BiLi<sub>2</sub>CsBr<sub>6</sub> (R-3), (10-10) biaxial strain, ε = +0.5% / DFT-HSE06 / computed band gap: 4.24 eV
TiSi2C3 (P3m1), at 5 GPa / DFT-HSE06 / computed band gap: 2.00 eV
NiO<sub>2</sub>F<sub>2</sub> (P-1) / HISS / computed band gap: 2.63 eV
Cd<sub>4</sub>Mg<sub>2</sub>Se<sub>5</sub>Te (P3m1) / GW (G0W0@HSE06) / computed band gap: 1.61 eV
Sn<sub>2</sub>Ca<sub>2</sub>SiP (P4mm) / mBEEF / computed band gap: 0.00 eV
β-bismuth tetratitanate, (001) biaxial strain, ε = -2% / DFT-HSE06 / computed band gap: 3.62 eV [expt.: unstrained Bi2Ti4O11 (monoclinic, C2/c): optical gap = 3.24 eV (powder, UV-Vis diffuse reflectance)]
Mg<sub>4</sub>Cd<sub>2</sub>S<sub>3</sub>Se<sub>3</sub> (P3m1) / DD-PBE0 / computed band gap: 2.92 eV
CaSrRbCsAs<sub>2</sub> (Pmm2) / DFT-HSE06 / computed band gap: 1.67 eV
CaB<sub>2</sub>GeO<sub>6</sub> (R-3) / TM / computed band gap: 4.88 eV
AlZn<sub>3</sub>Sr (I4mm) / DFT-HSE06 / computed band gap: 0.00 eV
AlAsO4 (I-4), +3% biaxial strain in the (001) plane / PBEsol+D3(BJ) / computed band gap: 4.52 eV
HgCdMgTe<sub>3</sub> (Cm) / GLLB-SC / computed band gap: 1.47 eV